Calculated properties

Task: estimate the r²SCAN+rVV10 result for CuZr₄Te₈ (space group F4̄3m, cubic).
Answer: calculated energy gap including spin-orbit interaction 0.00 eV

Q: What does r²SCAN give for Ni₃InGa₂ (space group P6/mmm, hexagonal)?
A: The hyperbolic window width is 0.00 eV and the average interband contribution to Im(ε) in the 800–2500 nm range is 31.

Q: What does HSE06 give for Y₄Mo₄O₁₁ (space group Pbam, orthorhombic)?
A: The magnitude of the largest Mo magnetic moment within atomic spheres is 0.96 Bohr magnetons.

Task: estimate the r²SCAN result for Sn (tin) (space group I4₁/amd, tetragonal).
Answer: DOS(E_F) 0.57 per eV per atom

Q: What does r²SCAN give for Ta₄NiAs (space group I422, tetragonal)?
A: The DOS(E_F) is 0.51 per eV per atom.

Task: estimate the r²SCAN+rVV10 result for Cs₂Tl₃Cl₅ (space group C2/m, monoclinic).
Answer: calculated minimum direct band gap with spin-orbit coupling 2.95 eV

Q: What does r²SCAN give for Mg₂Au₂In (space group P4/mbm, tetragonal)?
A: The elastic modulus c11 is 130 GPa, the elastic modulus c12 is 60.1 GPa, the elastic modulus c13 is 68.2 GPa, the elastic modulus c33 is 80.2 GPa, the elastic modulus c44 is 39.8 GPa and the elastic modulus c66 is 34.2 GPa.

Q: What does r²SCAN give for NiTeSe3 (space group C2/m)?
A: The real part of the dielectric function at 633 nm is -0.99 and the imaginary permittivity ε″ at 633 nm is 19.